DFT results

Q: What does PBE give for HfZrNiP (P21/m)?
A: The density of states within about 0.2 eV of the Fermi energy is 0.720 states/eV per atom.

Q: What does PBEsol give for a (110) slab of SnIrO$_4$ (No. 109) (slab thickness = 4.6 Å)?
A: The density of states within about 0.2 eV of the Fermi energy is 0.781 states/eV per atom.

Q: What does PBE give for TaNbCN (No. 160)?
A: The density of states within about 0.2 eV of the Fermi energy is 0.292 states/eV per atom and the Fermi velocity averaged over the Fermi surface is 7.681 10⁵ m/s.

Q: What does PBEsol give for the (110) surface of TiGeSi (F222) (8.4 Å film)?
A: The density of states within about 0.2 eV of the Fermi energy is 0.572 states/eV per atom.

Task: estimate the PBE result for a (010) slab of Pd$_2$Zn (No. 62) (slab thickness = 6.3 Å).
Answer: density of states within about 0.2 eV of the Fermi energy 0.374 states/eV per atom

Task: estimate the PBEsol result for TaZrS4 (P2/m).
Answer: density of states within about 0.2 eV of the Fermi energy 0.338 states/eV per atom

Task: estimate the PBEsol result for B2 ScRu.
Answer: density of states within about 0.2 eV of the Fermi energy 0.988 states/eV per atom and Fermi velocity averaged over the Fermi surface 4.908 10⁵ m/s

Q: What does LDA give for a (110) slab of ordered Hf$_{0.25}$Ti$_{0.75}$ (No. 123) (slab thickness = 8.5 Å)?
A: The density of states within about 0.2 eV of the Fermi energy is 1.607 states/eV per atom.

Task: estimate the PBEsol result for a (001) slab of aluminum (Al) (slab thickness = 10.0 Å).
Answer: density of states within about 0.2 eV of the Fermi energy 0.476 states/eV per atom

Task: estimate the PBE result for a (100) slab of PtPdSi$_2$ (No. 31) (slab thickness = 5.3 Å).
Answer: density of states within about 0.2 eV of the Fermi energy 0.435 states/eV per atom

Task: estimate the PBEsol result for a (110) film of Hf$_2$Au (with a thickness of about 9 Å).
Answer: density of states within about 0.2 eV of the Fermi energy 1.323 states/eV per atom

Q: What does PBEsol give for ThPt$_2$Si$_2$ (No. 129)?
A: The density of states within about 0.2 eV of the Fermi energy is 0.330 states/eV per atom.

Task: estimate the PBEsol result for ZrMoN$_2$ (No. 187).
Answer: density of states within about 0.2 eV of the Fermi energy 0.256 states/eV per atom, Fermi velocity averaged over the Fermi surface 2.565 10⁵ m/s, G$_H$ 179.2 GPa, Young's modulus E in the Hill approximation 448.5 GPa, single-crystal elastic constant C11 518.7 GPa and single-crystal elastic constant C12 174.9 GPa

Q: What does PBEsol give for a (11$\bar{2}$0) slab of molybdenum mononitride (MoN) (No. 194) (slab thickness = 4.2 Å)?
A: The density of states within about 0.2 eV of the Fermi energy is 0.466 states/eV per atom.

Q: What does revPBE give for the (010) surface of Pt2GeSi (Pmc21) (11.9 Å film)?
A: The density of states within about 0.2 eV of the Fermi energy is 0.412 states/eV per atom.

Task: estimate the PBE result for a (001) slab of HfNi$_4$As$_2$ (No. 136) (slab thickness = 5.6 Å).
Answer: density of states within about 0.2 eV of the Fermi energy 0.935 states/eV per atom